Computed values

When monoclinic lanthanum oxyorthosilicate (La2SiO5) (space group C2/c, #15) is calculated with DFT (r2SCAN), the coefficient of thermal expansion (CTE) in the a direction at 300 K is 0.2 ppm/°C, the thermal expansion coefficient along the b axis at 300 K is 12.8 ppm/°C and the coefficient of thermal expansion (CTE) in the c direction at 300 K is 9.0 ppm/°C.
When electrons in monoclinic Ga2Se2S (space group Cc, #9) is calculated with HSE06 + spin-orbit coupling, the max. power factor/τ (T = 300 K) is 1.9 ×10¹⁰ W/(m K² s), the max. power factor/τ (T = 600 K) is 5.5 ×10¹⁰ W/(m K² s) and the max. power factor/τ (T = 900 K) is 17 ×10¹⁰ W/(m K² s).
We ran HSE06 + spin-orbit coupling on holes in orthorhombic GaNH3F3 (space group Aem2, #39) (remark: The holes are so heavy that they may hop rather than move in bands, which the calculation assumes) and found that its thermoelectric power (TEP) at 900 K with doping of 1e+18 per cubic centimetre is 891 μV/K, its thermoelectric power (TEP) at 900 K with doping of 1e+19 per cubic centimetre is 693 μV/K, its thermoelectric power (TEP) at 900 K with doping of 1e+20 per cubic centimetre is 494 μV/K and its thermoelectric power (TEP) at 900 K with doping of 1e+21 per cubic centimetre is 295 μV/K.
We ran DFT (r2SCAN) on Li3BN2 (space group P42/mnm) and found that its theoretical minimum vertical gap between the valence and conduction bands is 4.59 eV.
We ran DFT (r2SCAN) on orthorhombic LiZnPO4·H2O (space group Pna21, #33) and found that its square root of the a-axis mean-square displacement of O at 298 K is 0.133 Å, its u_rms(O) along b at 298 K is 0.133 Å and its rms vibrational amplitude of oxygen in the c direction at 298 K is 0.147 Å.
When Ca3In2P4 (space group Pnnm) is calculated with DFT (r2SCAN), the mean polar LO phonon energy is 31 meV.
We ran DFT (r2SCAN) on cubic MnCo4Se8 (space group F-43m, #216) and found that its root-mean-square displacement of Co along one axis at 298 K is 0.085 Å, its root-mean-square displacement of Mn along one axis at 298 K is 0.088 Å and its root-mean-square displacement of Se along one axis at 298 K is 0.088 Å.
When Sb3O2F5 (space group P2/c) is calculated with r2SCAN and r2SCAN+rVV10 (remark: has imaginary modes), the high-frequency dielectric constant ε∞ is 3.22, the lattice contribution to the permittivity ε_latt is 10.2, the index of refraction (n) is 1.79, the Δn is 0.076, the normal-incidence reflectance below the band gap is 0.081 and the electronic part of the polarisability (αel) is 16.6 Å³ per formula unit.